[r2SCAN-D4/SMD//B3LYP-D4] cleavage of the Hf–O bond of the hafnium silicate cluster model HfF₃-OSi(OH)₃ by OH⁻ in water, 3 additional explicit water molecules, 1 M etchant, hydrolysis (remark: this method missed its lab check; includes the metal's uptake of water; the metal may hold too few waters; forms with a further bridge, which can be much lower, were left out): complexation free energy at 25 °C (reactant complex minus separated reactants) = -138.6 kJ mol⁻¹, free energy of the product complex with respect to the isolated reactants at 25 °C = -123.8 kJ mol⁻¹
[r2SCAN+rVV10] 2×1-reconstructed Si(100) with both atoms of each dimer terminated by one H apiece, reaction Si-H* + Ru(tmm)(CO)3 → Si-Ru(CO)3(tmm·H)* (Ru(tmm)(CO)3 = tricarbonyl(trimethylenemethane)ruthenium), 1.18 nm² supercell (remark: not checked against measurements): energy change of reaction from isolated reactants to adsorbed products = -0.75 eV
[transition-state theory on HSE06-D3(BJ)//r2SCAN+rVV10] Cu₂O(100) with bridging OH at an areal density of 5.6/nm², standing in for copper's native oxide, H2O adsorbed on a full inhibitor layer of acetylacetone (enol) (bound by Hacac + OH* → C5H7O2* + H2O; 2.8 per nm²), supercell area 1.43 nm², p_gas = 10 Pa (remark: r2SCAN+rVV10 missed its lab check on layers' densities and losses): log₁₀ of the equilibrium fractional surface coverage of the undissociated molecule at 250 °C, reactions excluded = -8.1
[r2SCAN + T-matrix and Boltzmann transport] cubic BP, substitutional C on the B site, charge-neutral paramagnetic centers with 1 unpaired electron, N_def = 1×10^20 cm^-3 (remark: this method missed its lab check; leaves out scattering by the defect's spin or reorientation; sensitive to a small gap between the defect's levels): lattice thermal conductivity κ_L at 200 K = 730 W/mK, lattice thermal conductivity κ_L at 400 K = 280 W/mK, lattice thermal conductivity κ_L at 600 K = 174 W/mK
[ωB97M-V/C-PCM//B3LYP-D4] cleavage of the Zr–O bond by HCl in water for the Zr(OH)₂F-OZr(OH)₃ cluster model of ZrO₂, 3 extra explicit H2O, [preassociated etchant] = 1 M, via initial coordination of the entering group to the metal (remark: this method missed its lab check; the metal has fewer neighbors than in many solids, so may react far more easily than its film; the metal may hold too few waters; ωB97M-V's barriers on metals are below measured ones; forms with a further bridge, which can be much lower, were left out): activation free energy at 25 °C (largest rise from the reactants or any earlier minimum) = 66.2 kJ mol⁻¹, decadic logarithm of the Eyring–Polanyi rate per bond in s⁻¹ at 25 °C with the pre-formed etchant complex at 1 mol dm⁻³ = 1.2
[HSE06 on r2SCAN geometries] amorphous-phase InGaZnO₄, Ga atom (neighbours O at 1.78, 1.85 and 1.87 Å; nearest metal Zn at 2.81 Å; 1.7 Å from the defect) with the most spin in its sphere at an O vacancy (charge +1; the missing O was bonded to 2 In, 1 Ga and 1 Zn; nearest metals Ga at 1.7 Å, In at 2.4 Å, Zn at 2.6 Å, In at 2.8 Å and Zn at 3.2 Å) (remark: a learned potential made the glass; this form is never the stable one in HSE06): s contribution to the local spin moment in the PAW sphere = 0.086 electrons, p-orbital spin population in the atom's PAW sphere = 0.097 electrons, atomic d spin population ρ_d within the PAW radius = 0.010 electrons
[optB88-vdW//rev-vdW-DF2] reaction 5/2 [Al(N(CH3)2)3]2(g) + TaBr5(g) → Ta(s) + 5 Al(N(CH3)2)2Br(g) + 5 CH3NCH2(g) + 5/2 H2(g) (remark: this method missed its lab check, putting depositions too far uphill): electronic energy change of the reaction, ΔE = 10.85 eV, Gibbs free energy change at 200 °C for gaseous reactants and products each at 1 bar = 2.37 eV, Gibbs free energy change at 300 °C for gaseous reactants and products each at 1 bar = 0.82 eV, Gibbs free energy change at 400 °C for gaseous reactants and products each at 1 bar = -0.73 eV
[harmonic transition-state theory on rev-vdW-DF2] PtCl₂(CO)₂(a) + H(a) → PtCl(CO)₂(a) + HCl(a) step at the silicon-terminated (011) plane of PtSi (indexed with b < a < c) (remark: this method missed its lab check on barriers; a bond is so stretched that an adsorbate may be little more than its pieces; further bonds break past the saddle): log10 of the backward rate constant in site⁻¹ s⁻¹ at 300 °C and unit coverages = 11.1
[scalar-relativistic PBE0] two-atom system of uncharged Cr and Ga in free space, CM-frame energies, classical scattering off the repulsive wall of the lowest electronic state found (remark: not checked against measurements): MTCS at 100 eV = 3.61 Å², MTCS at 300 eV = 2.16 Å², MTCS at 1000 eV = 1.10 Å², MTCS at 3000 eV = 0.571 Å²
[r2SCAN+rVV10] amorphous SiO₂ surface bearing 4.1 OH groups per nm², reaction O-H* + HfCl4 → O-HfCl3* + HCl at a full inhibitor layer of butyltrihydroxysilane (bound by Si(nBu)(OH)3 + H* → SiC4H11O2* + H2O; 2.8 per nm²), less one molecule per cell,, 1.45 nm² supercell (remark: not checked against measurements; one patch of a glass that a learned potential made; the slab has a lower form): energy change of reaction from isolated reactants to adsorbed products = -1.46 eV, E(separated products) − E(separated reactants) = -1.08 eV
[RPBE ΔSCF on r2SCAN+rVV10 geometries] Cu(111) (clean surface), C atom (bonded to F, and to 3 Cu of the surface) of intact adsorbed CF, adsorbate coverage of 1.14 per nm² (remark: not checked against measurements): C 1s CLS relative to C coordinated to 4 H in an isolated CH₄ molecule, with the pre-adsorption surface work function added = -1.59 eV
[transition-state theory on r2SCAN+rVV10] bare W(110) slab, 1-hexene adsorbed, 1.13 nm² supercell: activation energy of non-dissociative desorption at 250 °C (Arrhenius) = 2.56 eV, lg(A/s⁻¹) for desorption of the undissociated molecule, T = 250 °C = 19.2, log10(k_des/s⁻¹) for molecular desorption at 150 °C = -11.3, log10(k_des/s⁻¹) for molecular desorption at 250 °C = -5.4, log10(k_des/s⁻¹) for molecular desorption at 350 °C = -1.5, log10(k_des/s⁻¹) for molecular desorption at 450 °C = 1.3
[ωB97M-V//ωB97X-D3(BJ)] gaseous Hf(NEt2), name: (diethylamido)hafnium: E(cation//cation) − E(cation//neutral) = -0.15 eV
[HSE06 + transition-state theory with a kT/h prefactor] carbon dangling bond back-bonded to three silicon atoms near the interface of Al₂O₃ with the (0001) face of 4H-SiC, 1.0 Å into the 4H-SiC from interface 2, the C face, (000-1), of 4H-SiC against Al2O3, total charge +1, reaction: among the atoms of C-H + H on an anion, a step that breaks C-H, O-Al and O-H and forms C-H, O-H and Al-O (remark: one path at one site in one model; a more direct path may be much lower; not checked against measurements): log10 of the ZPE-corrected forward rate constant in s⁻¹ at 125 °C = -7.0, log10 of the ZPE-corrected forward rate constant in s⁻¹ at 400 °C = 1.4, log10(k_rev/s⁻¹) with zero-point energy correction at 125 °C = -0.4, log10(k_rev/s⁻¹) with zero-point energy correction at 400 °C = 5.3
[ωB97X-D3(BJ)] transition state of the gas-phase abstraction Ru(PhEt)(chd) + H → Ru(cyclo[CH2CHCHCHCHCH])(PhEt) + H2, doublet path; PhEt: ethylbenzene, chd: 1,3-cyclohexadiene: imaginary frequency magnitude = 1172 cm⁻¹, Hirshfeld charge of the first reactant fragment = 0.05 e, total spin population on the atoms of the first reactant = 0.55
[r2SCAN+rVV10] a shorted capacitor of tetragonal (P4mm) PbZr0.5Ti0.5O3 (001) between SrO-ended SrNbO3(001) electrodes, 17 cation planes thick, ending in (Zr,Ti)O2, ordered alloy, cubic perovskite SrNbO3 strained to fit the film, abrupt single-domain model, at the interface that the polarization points toward (remark: not checked against measurements): interlayer spacing between the last cation layer of the film and the first electrode layer = 1.99 Å, buckling of the first electrode layer = 0.06 Å, Bader charge per unit area of the electrode half nearer the interface = 1.07 e/nm², average Bader charge of the film's outermost O atoms = -1.35 e, Δz_max of the film's O beyond its outermost cations = -0.04 Å
[r2SCAN+rVV10] 3R-InSe, substitutional Si on the Se site, at the 3a Wyckoff position with 3 In nearest neighbours, average distance 2.65 Å: closest silicon–indium distance, charge state -1 = 2.55 Å, Δr(Si) from the lattice site, q = -1 = 0.20 Å
[HSE06 on r2SCAN geometries] a-InGaZnO (In:Ga:Zn = 1:2:1), O atom (bonded to 3 In; 3.07 Å from the defect) at an O vacancy holding one H (charge +1; as H on metal; the missing O was bonded to 1 In and 2 Ga; nearest metals Ga at 1.9 Å, In at 2.0 Å, Ga at 2.9 Å, In at 3.1 Å and Zn at 3.3 Å) (remark: such values missed their lab check; a learned potential made the glass; includes a lasting rearrangement of the glass): ¹⁷O quadrupolar coupling constant C_Q = 6.22 MHz
[transition-state theory on optB88-vdW//r2SCAN+rVV10] amorphous HfO₂ surface bearing 6.7 OH groups per nm², reaction EtI → I* + C2H5* (EtI = iodoethane), supercell area 1.19 nm², p_gas = 10 Pa (remark: r2SCAN+rVV10 missed its lab check on sticking probabilities; one patch of a glass that a learned potential made; with estimated vibrations): Arrhenius parameter E_a for the rate constant from the adsorbed state at 250 °C = 1.11 eV, common logarithm of the forward reaction rate coefficient (per second, from the adsorbed state) at 250 °C = 2.2, log10 k_r (reverse reaction, k_r in s⁻¹) at 250 °C = -1.4, base-10 logarithm of the per-site forward rate in s⁻¹ at 250 °C, assuming no reverse reaction = -2.2
[DD-RSH-CAM] zinc-blende AlAs in F-43m, interstitial Si (remark: a lower state may be missing; a charge may not be stable; the guest may have taken a host atom's site; this method missed its lab check): highest stable charge q = 4 e
[HSE06 on r2SCAN+rVV10 geometries] wurtzite Al₀.₆₇Sc₀.₃₃N doped with 8.33% Y on the cation sites, stress-free, Al₂₈Sc₁₆Y₄N₄₈ SQS supercell, one configuration (remark: this method missed its lab check): computed bandgap energy (counting any defect levels) = 4.33 eV
[optB88-vdW//rev-vdW-DF2] the reaction Ru(MeCp)2(g) + 24 H2O(g) → Ru(s) + 12 CO2(g) + 31 H2(g) (remark: this method missed its lab check, putting depositions too far uphill): electronic energy change of the reaction, ΔE = 9.58 eV, Gibbs free energy change at 200 °C for gaseous reactants and products each at 1 bar = -4.92 eV, Gibbs free energy change at 300 °C for gaseous reactants and products each at 1 bar = -6.82 eV, Gibbs free energy change at 400 °C for gaseous reactants and products each at 1 bar = -8.79 eV
[r2SCAN on r2SCAN+rVV10 geometries] NiSi(010) (clean surface, Pnma indexing, b = shortest axis), intact adsorbed HCOOH, adsorbate coverage of 0.89 per nm² (remark: the thin slab distorts; the surface is metastable, as it has a lower form): work function Φ of the adsorbate/substrate system = 4.54 eV
[r2SCAN+rVV10] otherwise adsorbate-free In₀.₂₅Ga₀.₇₅N(10-10) surface, reaction CH3* + H* → CH4(g) (recombinative desorption) at two bonded surface atoms (Ga-CH3 and N-H), 1.39 nm² surface cell (remark: this method missed its lab check on barriers; one random arrangement of the alloy): barrier height = 2.35 eV, reverse activation barrier measured from the adsorbed final state = 1.03 eV
[PBE0-D3(BJ) on r2SCAN+rVV10 geometries] vitreous Si₄O₅N₂, reaction Si-N + H2O → Si-OH + H-N of one molecule with one Si-N bond, cleavage of one 1.75 Å bond selected for a low-lying TS, attacked Si coordinated to 2 O and 2 N, departing N to 3 Si at 115° and 129° relative to the cleaved bond (remark: the same calculation in r2SCAN+rVV10 missed its lab check on reaction energies; a learned potential made the glass; the attacked bond doesn't fully break): energy change on reaction, starting from the free gas and the gas-free glass (negative when favoured) = -0.40 eV
[GGA-PBEsol] an O vacancy in a stack of amorphous SiO2 between TaN(001) electrodes with 4.0 more O per nm², 2.0 Å from the electrode's outer plane at interface 2, at a site bonded to 1 Si + 1 Ta, 8.0×10¹³ per cm² (remark: one site in one model; only its sign was checked against measurements): electron injection barrier shift (positive = EWF increase) = 0.13 eV
[optB88-vdW//rev-vdW-DF2] CH2CHC adsorbed on Ru/Si-terminated CsCl-type RuSi(110) (remark: the same calculation in rev-vdW-DF2 missed its lab check): E_f (vs. CH₄(g), H₂(g)) = 3.32 eV
[r2SCAN+rVV10] w-ZnO containing uncompensated V_O at 4.17% of the O sites, σ = 0, Zn₄₈O₄₆ supercell (remark: not checked against measurements): a-axis length = 3.206 Å, lattice constant c = 5.151 Å
[rev-vdW-DF2//r2SCAN+rVV10] GaF₃(01-12) (6-fold coordinated site), reaction GaCl* + F* + SiCl4(g) → GaCl2* + SiFCl3(g) at a top Ga atom (originally bonded to 6 F), 2.01 nm² surface cell (remark: not checked against measurements; a state may be metastable): ligand uptake energy (negative = exothermic) = -0.34 eV
[r²SCAN] amorphous In-Ga oxide (In:Ga = 1:5), Ga atom (neighbours O at 1.85, 1.90, 1.91, 1.98 and 2.13 Å; nearest metal Ga at 2.91 Å; 5.05 Å from the defect) at an O vacancy holding one H (charge 0; as H on metal; the missing O was bonded to 1 In and 3 Ga; nearest metals Ga at 1.9 Å, Ga at 2.1 Å, In at 2.3 Å, Ga at 2.3 Å and In at 3.5 Å) (remark: a learned potential made the glass; it may ionize in a larger cell; this form is never the stable one in HSE06): s contribution to the local spin moment in the PAW sphere = 0.007 electrons, p-orbital spin population in the atom's PAW sphere = 0.006 electrons, atomic d spin population ρ_d within the PAW radius = 0.001 electrons
[HSE06 on r2SCAN+rVV10 geometries] wurtzite-type GaN substituted with beryllium on 6.25% of the cation sites and compensating nitrogen vacancies on 2.08% of the nitrogen sites, stress-free, one Ga₄₅Be₃N₄₇ SQS, most favourable unconstrained ferroelectric reversal path identified in a cell of 48 f.u.: computed bandgap energy (at the transition state) = 1.89 eV
[r2SCAN with HSE06 band edges] MgAl₂O₄ spinel in Fd-3m, substitutional Cr on the Al site, best-case growth conditions for incorporation, μ_Cr = 0 eV and μ_Al = -2.11 eV with the elemental standard states as zero (remark: not checked against measurements): defect formation energy at the valence band maximum (q = +2) = -2.35 eV, defect formation energy at the valence band maximum (q = +1) = -1.82 eV, defect formation energy at the valence band maximum (q = 0) = 0.05 eV, defect formation energy at the valence band maximum (q = -1) = 6.47 eV, defect formation energy at the valence band maximum (q = -2) = 14.57 eV, energy of defect formation with the Fermi level at the gap centre = 0.05 eV